Calculated properties

* TlSb₄F₁₃ (space group I4̄): DFT (r2SCAN) DOS effective mass md* of the conduction band 1.5 m_0, Nc at room temperature 4.5e+19 cm⁻³, energy difference between the first and second conduction bands 0.38 eV, effective mass (holes) 6.2 m_0, effective hole mass for density of states calculations 6.4 m_0, Nv at room temperature 4.1e+20 cm⁻³
* CsCeSn₂Br₈ (space group P1̄): r²SCAN+U DOS effective mass md* of the conduction band 12 m_0, Nc at room temperature 1e+21 cm⁻³, separation between the lowest conduction band and the next one of the same spin 0.00 eV, energy distance to the bottom of the conduction band of opposite spin 0.76 eV, effective hole mass for density of states calculations 18 m_0, Nv at room temperature 2e+21 cm⁻³
* CoSn₃(PO₄)₄ (space group Pm): r²SCAN+U DOS effective mass md* of the conduction band 1.1 m_0, Nc at room temperature 2.8e+19 cm⁻³, separation between the lowest conduction band and the next one of the same spin 0.60 eV, effective mass (holes) 2.0 m_0, effective hole mass for density of states calculations 3.5 m_0, Nv at room temperature 1.7e+20 cm⁻³
* CaMoF₅ (space group P2₁/c): r²SCAN+U DOS effective mass md* of the conduction band 2.2 m_0, Nc at room temperature 8e+19 cm⁻³, separation between the lowest conduction band and the next one of the same spin 0.00 eV, energy distance to the bottom of the conduction band of opposite spin 0.42 eV, effective hole mass for density of states calculations 16 m_0, Nv at room temperature 1.7e+21 cm⁻³
* Ba₂AuScO₆ (space group R3̄m): DFT (r2SCAN) DOS effective mass md* of the conduction band 31 m_0, Nc at room temperature 4.4e+21 cm⁻³, energy difference between the first and second conduction bands 0.00 eV, effective mass (holes) 3.0 m_0, effective hole mass for density of states calculations 7.3 m_0, Nv at room temperature 5e+20 cm⁻³
* (NH₄)₂S₂O₈ (space group P2₁/c): r²SCAN+rVV10 DOS effective mass md* of the conduction band 24 m_0, Nc at room temperature 3e+21 cm⁻³, energy difference between the first and second conduction bands 0.00 eV, effective mass (holes) 36 m_0, effective hole mass for density of states calculations 24 m_0, Nv at room temperature 2.9e+21 cm⁻³
* BaFePoO₆ (space group C2): r²SCAN+U DOS effective mass md* of the conduction band 1.7 m_0, Nc at room temperature 5.6e+19 cm⁻³, separation between the lowest conduction band and the next one of the same spin 1.39 eV, energy distance to the bottom of the conduction band of opposite spin 0.21 eV, effective mass (holes) 5.2 m_0, effective hole mass for density of states calculations 4.1 m_0
* C₂₀H₂₀AgF₆N₄P (space group I4̄): r²SCAN+rVV10 DOS effective mass md* of the conduction band 3.6 m_0, Nc at room temperature 1.7e+20 cm⁻³, energy difference between the first and second conduction bands 0.01 eV, effective hole mass for density of states calculations 24 m_0, Nv at room temperature 2.9e+21 cm⁻³, VB1–VB2 splitting 0.72 eV